| Formula | Symmetry | Case | Functional | Remark | Result |
|---|---|---|---|---|---|
| RuAl | Pm-3m | free-standing 1.05 nm thick (110) film, 5 atomic layers, with 7.9 H atoms/nm² adsorbed in an ordered layer on the top face, 300 K, current along [001] | r2SCAN meta-GGA | not checked against measurements; magnetic here, unlike the bulk, perhaps spuriously; functionals differ widely on its moments | Sharvin conductance per width G_Sh/W at a Fermi-level offset of -0.2 eV 14.9 G₀/nm; Sharvin conductance per width G_Sh/W at a Fermi-level offset of -0.1 eV 13.9 G₀/nm; Sharvin conductance per width G_Sh/W at a Fermi-level offset of +0.1 eV 13.3 G₀/nm; Sharvin conductance per width G_Sh/W at a Fermi-level offset of +0.2 eV 13.1 G₀/nm |
| cubic Cu | Fm-3m | suspended (111)-oriented film, 0.21 nm in thickness,, 1 monolayer, 300 K, transport along [1-21] | PBEsol on rescaled r2SCAN geometries | not checked against measurements | ballistic conductance per unit width G/W 3.28 G₀/nm; area-specific ballistic conductance G_bal/A 1.23 ×10¹⁵ S/m²; Sharvin conductance per unit area relative to the bulk value 1.09; fraction of bulk conductivity at the same constant scattering time 1.29 |
| cubic Ir | Fm-3m | suspended (111)-oriented film, 1.11 nm in thickness,, slab of 5 atomic layers, ordered H adlayer (7.8 atoms/nm²) on the top surface, 300 K, transport along [10-1] | r2SCAN meta-GGA | not checked against measurements | Sharvin conductance per width G_Sh/W at a Fermi-level offset of -0.2 eV 21.6 G₀/nm; Sharvin conductance per width G_Sh/W at a Fermi-level offset of -0.1 eV 21.5 G₀/nm; Sharvin conductance per width G_Sh/W at a Fermi-level offset of +0.1 eV 20.5 G₀/nm; Sharvin conductance per width G_Sh/W at a Fermi-level offset of +0.2 eV 19.8 G₀/nm |
| cubic Mo | Im-3m | suspended (100)-oriented film, 0.63 nm in thickness,, slab of 4 atomic layers, ordered N adlayer (10.1 atoms/nm²) on the top surface, 300 K, transport along [011] | r2SCAN meta-GGA | not checked against measurements; magnetic here, unlike the bulk, perhaps spuriously; functionals differ widely on its moments | ballistic conductance per unit width G/W 7.97 G₀/nm; area-specific ballistic conductance G_bal/A 0.979 ×10¹⁵ S/m²; Sharvin conductance per unit area relative to the bulk value 0.851; fraction of bulk conductivity at the same constant scattering time 0.468; relative contribution of the majority spin channel to the total ballistic conductance 53 %; ballistic conductance ratio G/G_clean (same crystallographic direction) 0.883 |
| cubic AlNi | Pm-3m | suspended (100)-oriented film, 1.29 nm in thickness,, 9 atomic layers, Al-terminated on both sides, ordered F adlayer of 6.1 atoms/nm² on the top surface, T = 300 K, transport along [010] | PBEsol on rescaled r2SCAN geometries | not checked against measurements | Sharvin conductance per width G_Sh/W at a Fermi-level offset of -0.2 eV 15.6 G₀/nm; Sharvin conductance per width G_Sh/W at a Fermi-level offset of -0.1 eV 15.3 G₀/nm; Sharvin conductance per width G_Sh/W at a Fermi-level offset of +0.1 eV 15.5 G₀/nm; Sharvin conductance per width G_Sh/W at a Fermi-level offset of +0.2 eV 14.1 G₀/nm |
| hexagonal MoP | P-6m2 | suspended (0001)-oriented film, 0.8 nm in thickness,, 5 atomic layers, Mo-terminated on both sides, ordered F adlayer of 5.5 atoms/nm² on the top surface, T = 300 K, transport along [1-100] | PBEsol + non-self-consistent spin-orbit coupling on rescaled r2SCAN geometries | not checked against measurements | Sharvin conductance per width G_Sh/W at a Fermi-level offset of -0.2 eV 8.67 G₀/nm; Sharvin conductance per width G_Sh/W at a Fermi-level offset of -0.1 eV 7.52 G₀/nm; Sharvin conductance per width G_Sh/W at a Fermi-level offset of +0.1 eV 6.45 G₀/nm; Sharvin conductance per width G_Sh/W at a Fermi-level offset of +0.2 eV 5.97 G₀/nm |